First-principles data

LaMg4Ir2 [P42/mnm]
functional: DFT-r2SCAN
ε_2 at 0.5 eV excluding the intraband (Drude) term: 72
ε_2 at 0.75 eV excluding the intraband (Drude) term: 43
ε_2 at 1 eV excluding the intraband (Drude) term: 35
ε_2 at 1.25 eV excluding the intraband (Drude) term: 38
ε_2 at 1.5 eV excluding the intraband (Drude) term: 29
ε_2 at 2 eV excluding the intraband (Drude) term: 20